Simulation summary

EAM (force field) predicts that Ag2AuCu (#123) has a C44 of 58.72 GPa, a ν (Hill average) of 0.369, a polycrystalline P-wave velocity of 3.827 km/s, a shear sound speed (polycrystalline) of 1.742 km/s and a Debye temperature derived from elastic moduli of 232.9 K.